ferroelectric LN (#161), Sr substituting for Nb by DD-RSH-CAM => distance from the Sr atom to its nearest neighbour, O (charge -3) 2.27 Å, displacement of the Sr atom from the lattice site (charge -3) 0.06 Å